Q: What does r²SCAN+rVV10 give for Cs$_{2}$MgBe$_{2}$Se$_{4}$ (C2/m)?
A: The hole mass (along b) is 0.33 m_e, the hole mass (at 8° from c) is 6.0 m_e and the hole mass (at 8° from the normal to the bc plane) is 23 m_e.